Calculated properties

TaNi<sub>2</sub>Al<sub>5</sub> (space group I4/mmm) by DFT (LDA) → average DOS within approximately ±0.2 eV of the Fermi level 0.286 states/eV per atom
(100)-oriented CrB-type MoB surface, d<sub>slab</sub> = 4.7 Å by DFT (r2SCAN) → average DOS within approximately ±0.2 eV of the Fermi level 0.675 states/eV per atom
(101)-oriented Nb<sub>4</sub>VGa<sub>3</sub> surface (space group I4/mcm), d<sub>slab</sub> = 8.9 Å by DFT (r2SCAN) → average DOS within approximately ±0.2 eV of the Fermi level 0.881 states/eV per atom
TiNb<sub>3</sub>Ga<sub>2</sub> (space group Cmmm) by DFT (PBEsol) → average DOS within approximately ±0.2 eV of the Fermi level 0.757 states/eV per atom, polycrystalline shear modulus in the Voigt-Reuss-Hill approximation 59.51 GPa, Hill Young's modulus E<sub>H</sub> 158.7 GPa, isotropic Poisson ratio (VRH) 0.334, isotropic aggregate V<sub>P</sub> 5.480 km/s, transverse acoustic velocity v<sub>T</sub> in polycrystalline form 2.737 km/s
(100)-oriented Pd<sub>3</sub>In surface (space group Pmmn), d<sub>slab</sub> = 6.9 Å by r2SCAN+SOC → average DOS within approximately ±0.2 eV of the Fermi level 0.436 states/eV per atom
Sc<sub>2</sub>SnN, (11-20) film, slab thickness of about 10 Å, indexed in the ordered cell, Sc atoms nearest the surface replaced with Lu by HSEsol → average DOS within approximately ±0.2 eV of the Fermi level 0.363 states/eV per atom
(100)-oriented Fe<sub>5</sub>Ni<sub>7</sub> surface (space group C2/m), d<sub>slab</sub> = 5.3 Å by hybrid DFT (HSE06) (remark: doubtful: the cells may be in different spin or electronic states, so their differences needn't come from the stated change) → average DOS within approximately ±0.2 eV of the Fermi level 0.276 states/eV per atom, spin polarization near the Fermi level -15.94 %, maximum site-projected spin moment 3.389 μ_B
Pt<sub>4</sub>Ni<sub>4</sub>Ga (space group I4/mmm) by hybrid DFT (HSE06) → average DOS within approximately ±0.2 eV of the Fermi level 0.340 states/eV per atom, spin polarization near the Fermi level -41.46 %, maximum site-projected spin moment 1.001 μ_B
(100)-oriented V<sub>4</sub>Al<sub>3</sub> surface (space group I4/mmm), d<sub>slab</sub> = 6.2 Å by DFT (LDA) → average DOS within approximately ±0.2 eV of the Fermi level 0.912 states/eV per atom
(100)-oriented Ta<sub>4</sub>Mo surface (space group I4/m), d<sub>slab</sub> = 10.9 Å by hybrid DFT (HSE06) → average DOS within approximately ±0.2 eV of the Fermi level 0.783 states/eV per atom
HfTiNi<sub>2</sub> (space group R-3m) by HSEsol → average DOS within approximately ±0.2 eV of the Fermi level 0.379 states/eV per atom, average Fermi velocity 3.348 10⁵ m/s
(110)-oriented K<sub>2</sub>Pd<sub>2</sub>CoS<sub>4</sub> surface (space group Fmmm), d<sub>slab</sub> = 7.9 Å by DFT (r2SCAN) (remark: doubtful) → average DOS within approximately ±0.2 eV of the Fermi level 0.465 states/eV per atom
Hf2Sb (space group I4/mmm), (001) surface, 9.4 Å film by HLE17 → average DOS within approximately ±0.2 eV of the Fermi level 1.414 states/eV per atom
MnIr2Al4 (space group R-3m), (0001) surface, 20.1 Å film by MVS → average DOS within approximately ±0.2 eV of the Fermi level 0.324 states/eV per atom, spin polarization near the Fermi level -42.46 %, maximum site-projected spin moment 3.623 μ_B
HfNb2C3 (space group P-3m1) by r2SCAN+SOC → average DOS within approximately ±0.2 eV of the Fermi level 0.261 states/eV per atom
PdNi2Ge2 (space group Pm), (010) surface, 9.2 Å film by DFT (r2SCAN) → average DOS within approximately ±0.2 eV of the Fermi level 0.532 states/eV per atom
(110)-oriented Ti<sub>3</sub>Al<sub>7</sub> surface (space group C2/m), d<sub>slab</sub> = 3.7 Å by DFT (PBEsol) → average DOS within approximately ±0.2 eV of the Fermi level 0.836 states/eV per atom
(100)-oriented Re<sub>3</sub>Ru surface (space group Imm2), d<sub>slab</sub> = 6.8 Å by DFT (PBEsol) → average DOS within approximately ±0.2 eV of the Fermi level 0.705 states/eV per atom
CaY<sub>4</sub>Rh<sub>5</sub> (space group P4/mmm) by DFT (PBEsol) → average DOS within approximately ±0.2 eV of the Fermi level 0.442 states/eV per atom, polycrystalline shear modulus in the Voigt-Reuss-Hill approximation 37.71 GPa, Hill Young's modulus E<sub>H</sub> 101.2 GPa, elastic tensor component C<sub>11</sub> 154.1 GPa, elastic tensor component C<sub>12</sub> 90.02 GPa, elastic tensor component C<sub>13</sub> 80.06 GPa
Hf<sub>2</sub>Pd<sub>2</sub>Au, (001) film, thickness ≈ 10 Å, indices referred to the ordered cell by hybrid DFT (HSE06) → average DOS within approximately ±0.2 eV of the Fermi level 0.463 states/eV per atom
(10-10)-oriented La<sub>3</sub>RhPt<sub>2</sub>Sn<sub>3</sub> surface (space group P-62m), d<sub>slab</sub> = 13.1 Å by hybrid DFT (HSE06) → average DOS within approximately ±0.2 eV of the Fermi level 0.317 states/eV per atom
BaCuSe2, (001) film, about 9 Å thick (on the ordered crystal's own axes) by DFT (LDA) → average DOS within approximately ±0.2 eV of the Fermi level 0.406 states/eV per atom
(010)-oriented Sr<sub>3</sub>Mg<sub>2</sub>Au<sub>3</sub>Sn surface (space group Amm2), d<sub>slab</sub> = 20.2 Å by WC → average DOS within approximately ±0.2 eV of the Fermi level 0.603 states/eV per atom
Ti2V2Mn (space group I4/mmm), (110) surface, 8.5 Å film by v2-sregTM → average DOS within approximately ±0.2 eV of the Fermi level 1.459 states/eV per atom